DFT results

formula & system & theory & remark & minimum O–In bond length [Å] & longest O–In bond length [Å] & H···A distance as acceptor A in N–H···A [Å] \\
\hline
hydroxylated bixbyite In2O3(111), with 3.4 bridging OH per nm² & surface O atom (bonded to 3 In; accepting an H bond from N; 0.4 Å below the adsorbate-free surface's top heavy atom) beside reacted Hf(NEtMe)4 (turned into C12H33HfN4 (with H from the slab, on O)), coverage 0.56 per nm² & r2SCAN+rVV10 & other products may be lower & 2.13 & 2.22 & 1.74 \\